Calculated properties

HSE06 hybrid DFT gives CsGa3F8 (P4/nmm) a computed least direct gap of 4.97 eV and a computed band gap with spin-orbit coupling of 4.75 eV.
r2SCAN+U predicts that Bi4V2W2O17 (P1, No. 1) has a bulk modulus of 33 GPa.
a fit to the RPA's screening (on r2SCAN's bands) gives berlinite (aluminium orthophosphate) (P3_121, No. 152) an inverse range of the screening of 1.40 Å⁻¹.
r2SCAN meta-GGA predicts that Ti3CN (P3112) has a mean surface energy of the equilibrium shape of 2.03 J/m², a flatness of the equilibrium shape of 1 and a formation energy of a 5 nm particle of -1.102 eV per atom.
r2SCAN+rVV10 predicts that Sr2TeF2 (P-3m1) has a net moment of 0.00 μB per atom.
r2SCAN meta-GGA gives VW (Pm-3m, No. 221) a volume of 14.4 Å³ per atom.
r2SCAN+rVV10 gives GaSiAs (Cmc2_1, No. 36) a density of 4.41 g/cm³, an energy above competing phases of 67 meV/atom and a cohesive energy of 3.86 eV/atom.
RPBE gives the (001) face of Mg5Rh2Pd (Immm, No. 71) (slab: large) an adsorption energy of CO by RPBE of -0.40 eV.
r2SCAN meta-GGA predicts that the (0001) surface of Pt2Ti4N3 (P-3m1) (slab: large) has an adsorption energy of H by r2SCAN of -0.09 eV, an adsorption energy of OH by r2SCAN of 0.63 eV and an adsorption energy of H less that of OH by r2SCAN of -0.72 eV.
r2SCAN+rVV10 gives TlAsO4 (I41/amd) a computed least direct gap of 1.05 eV.
r2SCAN+rVV10, averaged at 300 K gives Cd(OH)F (P212121) a mean hole mass of 3.68 mₑ.
r2SCAN meta-GGA predicts that the (011) face of Zr6Sn2C (P2_1/c, No. 14) has a surface energy of 1.40 J/m².
r2SCAN meta-GGA gives Ir10Au16Be14Zn4Al (I4/m, No. 87) a bulk modulus of 175 GPa.
r2SCAN meta-GGA predicts that Hf5In2B8 (P-6m2) has a net moment of 0.00 μB per atom.
HSE06 hybrid DFT gives Th11O12Te10 (I4/mmm, No. 139) a computed least direct gap of 0.93 eV.
the study of adsorption in HSE06 (starting from r2SCAN+rVV10's structures) predicts that the (010) face of Zn2SnGeN4 (Pmn2_1, No. 31) has an adsorption energy of O by HSE06 of 2.68 eV, an adsorption energy of S by HSE06 of 0.36 eV and an adsorption energy of O less that of S by HSE06 of 2.32 eV.